Q: What does G0W0 from r²SCAN (with r²SCAN's spin-orbit coupling added) give for Ba1 O6 Sr1 Ti2 [P4/mmm, tetragonal]?
A: The computed least direct gap by G0W0 with spin-orbit coupling is 3.68 eV and the computed excess of the least direct gap over the band gap by G0W0 with spin-orbit coupling is 0.24 eV.

Q: What does r²SCAN give for the Mo2 Ni1 P1 (012) surface [P2$_{1}$/m, monoclinic] (nonmagnetic calculation) (remark: perhaps lowered by a distortion)?
A: The surface energy is 1.85 J/m².